Calculated properties

| Crystal | Space group | Method | Result |
|---|---|---|---|
| C2H3O7PU | P21/c | r²SCAN+rVV10 | mean U on-site force constant 773 N/m; mean H on-site force constant 217 N/m; mean C on-site force constant 834 N/m; mean P on-site force constant 925 N/m; mean O on-site force constant 366 N/m |
| InAl3N4 | Cm | r2SCAN meta-GGA | mean In on-site force constant 324 N/m; mean Al on-site force constant 310 N/m; mean N on-site force constant 307 N/m |